{"formula": "Rh2Sn3Pb", "sg": "Fmm2, orthorhombic", "xc": "r2SCAN", "bulk modulus B [GPa]": 113}
{"formula": "CaVO2H", "sg": "P4/mmm, tetragonal", "xc": "SevenNet-l3i5 (machine-learned potential)", "remark": "doubtful: it relaxed to a cell whose proportions differ from the given one's by over 8%", "bulk modulus B [GPa]": 157}
{"formula": "FeCu2Al4", "sg": "R3m, rhombohedral", "case": "R3m order with 75% unlike pairs", "xc": "PET-OMat-S (machine-learned potential)", "bulk modulus B [GPa]": 110}
{"formula": "In2Al3P5", "sg": "R3m, rhombohedral", "xc": "SevenNet-l3i5+D3(BJ) (machine-learned potential)", "bulk modulus B [GPa]": 71}
{"formula": "Ag3Cd2SbO6", "sg": "C2/m, monoclinic", "case": "on the lattice of Ag3Cd2BiO6", "xc": "r2SCAN", "bulk modulus B [GPa]": 90}
{"formula": "CaHfN2", "sg": "P4/nmm, tetragonal", "xc": "PBEsol", "bulk modulus B [GPa]": 128}
{"formula": "rock-salt barium monoxide", "sg": "Fm-3m, cubic", "xc": "PBEsol", "bulk modulus B [GPa]": 78, "experimental value": "bulk modulus 66.2 GPa (6-coordinated)"}
{"formula": "ReMo3S7Se", "sg": "P3m1, trigonal", "xc": "rVV10", "bulk modulus B [GPa]": 51}
{"formula": "Cu2HgPbSeTe3", "sg": "Cm, monoclinic", "xc": "SevenNet-0 (machine-learned potential)", "bulk modulus B [GPa]": 39}
{"formula": "InGa4P4Sb", "sg": "R3m", "xc": "PET-OMAD-S (machine-learned potential)", "bulk modulus B [GPa]": 67}
{"formula": "MoMg6", "sg": "Fm-3m, cubic", "xc": "r2SCAN", "bulk modulus B [GPa]": 53}
{"formula": "scandium disilicide (ScSi2)", "sg": "Cmcm, orthorhombic", "xc": "PET-MAD-S 1.6 (machine-learned potential)", "bulk modulus B [GPa]": 89}
{"formula": "KIrO2", "sg": "P-3m1, trigonal", "xc": "SevenNet-0 (machine-learned potential)", "bulk modulus B [GPa]": 87}
{"formula": "Zr2AgAuZn4", "sg": "Amm2, orthorhombic", "xc": "MACE-MPA-0 (machine-learned potential)", "bulk modulus B [GPa]": 97}
{"formula": "ScHf2N3", "sg": "P-3m1, trigonal", "xc": "PBEsol", "bulk modulus B [GPa]": 257}
{"formula": "AgAu2AsTe4", "sg": "I-42m", "xc": "PET-MAD-S 1.6 (machine-learned potential)", "bulk modulus B [GPa]": 49}